formula; space group; system; functional; remark; result; experiment
GaInAl2O6; R3; neutral O vacancy defect (Vac(O)) (3-fold site), calculated in a cell of 40 atoms; DFT-LDA; -; "calculated maximum bandgap in the neighbourhood of the Fermi energy 2.102 eV; calculated HOMO-LUMO gap 2.102 eV"; -
zinc-blende GaP; F-43m; (110) surface, 5.8 Å film; vdW-DF-C09; doubtful: it includes the strain energy of another functional's geometry; specific surface energy 1.1 J/m2; surface energy = 1.9 J/m² (zinc-blende, (110) face)
cristobalite-type BPO4; -; neutral B vacancy defect (Vac(B)), calculated in a cell of 48 atoms; PBE0@PBE; -; "calculated maximum bandgap in the neighbourhood of the Fermi energy 6.545 eV; calculated HOMO-LUMO gap 2.723 eV; total spin magnetic moment of the cell 3 μB; largest single-site spin moment (m_max) 0.354 μB"; -
MoWSe3Te; -; 2D slab; DFT (PBE); doubtful; electron affinity χ 3.9 eV; -